DFT results

PBEsol ΔSCF on r2SCAN+rVV10 geometries gives a C atom (in C6H13O3V; bonded to 3 H and C; C-C 1.52 Å; one of 2 alike) of the adsorbed product of the step O-VO(OiPr)2* + H → O-VO(OiPr)(OCMe2)* + H2 (earlier: VO(OiPr)3 binds at O-H and loses OiPr as iPrOH) on α-cristobalite SiO2(101) with 4.9 single silanols per nm² (coverage 0.61 per nm²) (remark: its lab check passed, but had no case like this; the product may have lower forms) a C 1s BE (vs. E_vac of the adsorbate-free surface, one-point calibration to experiment) of 289.78 eV.
PBEsol ΔSCF on r2SCAN+rVV10 geometries predicts that a C atom (in a molecule with no bond to the surface; bonded to 2 H, N and C; one of 4 alike) of intact adsorbed Hf(NEtMe)4 on hydroxylated α-Al2O3(0001), with 15.3 bridging OH per nm² (coverage 0.73 per nm²) (remark: its lab check passed, but had no case like this) has a C 1s BE (vs. E_vac of the adsorbate-free surface, one-point calibration to experiment) of 290.08 eV.
r2SCAN ΔSCF on r2SCAN+rVV10 geometries predicts that a C atom (in C4F5; bonded to C and F, and to O of the surface) of reacted hexafluorobutadiene (split into F (on Hf) and C4F5 (on O)) on hydroxylated monoclinic HfO2(-111), with 2.3 terminal OH, 2.3 bridging OH and 2.3 H2O per nm² (coverage 0.76 per nm²) (remark: its lab check passed, but had no case like this; other products may be lower) has a C 1s BE (vs. E_vac of the adsorbate-free surface, one-point calibration to experiment) of 293.19 eV.
PBEsol ΔSCF on r2SCAN+rVV10 geometries gives a C atom (in C11H24HfN3; bonded to H, 2 C and Hf; one of 5 alike) of reacted HfCp(NMe2)3 (turned into C11H24HfN3 (with H from the slab, on O)) on OH- and NH-covered beta-phase Si₃N₄(0001) (6.0 and 6.0 per nm², respectively) (coverage 0.67 per nm²) (remark: its lab check passed, but had no case like this; the surface is metastable, as it has a lower form; other products may be lower) a C 1s BE (vs. E_vac of the adsorbate-free surface, one-point calibration to experiment) of 289.71 eV.